When the aqueous cleavage of the Ti-N bond of Ti(NH2)3-NHTi(NH2)3 (a cluster model of a nitrogen-rich nitride of Ti) by HF with H3O⁺ (microsolvated by 3 additional H2O, c(preassociated etchant) = 1 mol/L, entering ligand first adds to the metal center) is calculated with PBE0-D3(BJ)/SMD//B3LYP-D4 (remark: this method missed its lab check; the metal has fewer neighbors than in many solids, so may react far more easily than its film; the metal may hold too few waters; ωB97M-V's barriers on metals are below measured ones; forms with a further bridge, which can be much lower, were left out), the effective activation Gibbs energy at 25 °C (maximum rise above the lowest preceding minimum, reactants included) is 44.6 kJ mol⁻¹ and the log₁₀(k<sub>TST</sub>/s⁻¹) per bond (25 °C, [preassociated etchant] = 1 M) is 5.0.